Task: estimate the PBEsol result for bulk diffusion of Ru in fcc Cu (remark: the same calculation in r2SCAN missed its lab check).
Answer: migration barrier of the pair of substitutional Ru and a vacancy on Cu sites 1.33 eV